## InGaZnO4 (IGZO) in P2/m, N interstitial, Ga and Zn ordered in rows, charge +1, spin 1, about Cs symmetry, nucleus: In with 5 O at 2.09 to 2.26 Å and 1 N at 2.26 Å, 2.26 Å from the atom with the most spin, mean of 2 alike
DD-PBE0 on HSE06 geometries results
remark: this charge is never the stable one
quadrupole coupling eQVzz/h of ¹¹⁵In: 179 MHz
net spin on the atom (in its Voronoi cell): 0.029 electrons

## bixbyite indium(III) oxide, pair made of a substitutional Zn impurity at the In site and an In vacancy, charge -1, spin 1/2, on the In site with 6 O at a mean 2.18 Å and the In site with 6 O at a mean 2.19 Å, about C1 symmetry, nucleus: In with 5 O at 2.09 to 2.20 Å, 3.36 Å from the atom with the most spin
DD-PBE0 on HSE06 geometries results
quadrupole coupling eQVzz/h of ¹¹⁵In: 314 MHz
net spin on the atom (in its Voronoi cell): 0.000 electrons